We ran r2SCAN with HSE06 band edges on an As substitutional on N in Al$_7$BN$_8$ (Cm) (an ordered alloy, on the 2a site with 1 B + 3 Al neighbours at a mean 1.83 Å) (remark: a charge may not be stable; such peaks were too low in GaN) and found that its E$_{em}$ (radiative e⁻ capture, initial charge +1) is 2.98 eV.